amorphous In-Ga-Zn oxide (In:Ga:Zn = 1:1:2), O atom (neighbours Ga at 1.92 Å (which has 4 O), Ga at 1.99 Å (4 O), In at 2.10 Å (5 O), Zn at 2.32 Å (4 O); 3.8 Å from the defect) at an O vacancy (charge +2; the missing O was bonded to 2 Ga and 1 Zn; nearest metals Zn at 1.9 Å, Ga at 2.2 Å, Zn at 2.5 Å, Zn at 2.6 Å and Ga at 2.9 Å), 1 eV broadening, energy scale calibrated to ZnO's measured peak; LAK with a full core hole on r2SCAN geometries (remark: such values missed their lab check; a learned potential made the glass; includes a lasting rearrangement of the glass); O K-edge absorption onset at a cross section of 0.25 Mb: 532.24 eV; absorption-weighted mean photon energy ⟨E⟩ at the O K edge from 528 to 548 eV: 538.27 eV; O K-edge NEXAFS peak position (1st of 3): 535.6 eV; O K-edge absorption peak energy (2nd of 3 peaks): 537.9 eV; energy of the 3rd of 3 peaks in the O K-edge XAS spectrum: 543.5 eV
monoclinic ZrO2, zirconium-site aluminum paired with a vacancy on the oxygen sublattice, charge +2, spin 1/2, on the O site with 3 Zr at a mean 2.09 Å, about C1 symmetry, nucleus: O with 3 Zr at 2.02 to 2.23 Å, 2.58 Å from the atom with the most spin; hybrid DFT (HSE06); p-orbital spin population in the atom's PAW sphere: 0.047 electrons
reaction Cu(CH3C(O)CHC(CH2)O)(acac)* → Cu(acac)* + CH3C(O)CHC(CH2)O* on Al/Cu-terminated θ-CuAl2(101), acac: acetylacetonate; RPBE//rev-vdW-DF2 (remark: this method puts whole depositions too far uphill); surface reaction energy ΔE, each adsorbate in its own cell: -0.79 eV
h-BN, boron-site magnesium, total spin moment of 2 μB in the +1 charge state and 1 μB in the 0 charge state; hybrid DFT (HSE06) (remark: it has rearranged away from the named sites; such values missed their lab check); E_rel (q = +1, from the q = 0 geometry): 0.56 eV; Huang–Rhys factor S for relaxation in charge state +1 from the geometry of charge state 0: 11; effective vibrational quantum ħΩ at charge +1 along the generalized coordinate Q between charge states +1 and 0: 42 meV; E_rel (q = 0, from the q = +1 geometry): 0.59 eV; Huang–Rhys factor S for relaxation in charge state 0 from the geometry of charge state +1: 11; effective vibrational quantum ħΩ at charge 0 along the generalized coordinate Q between charge states +1 and 0: 44 meV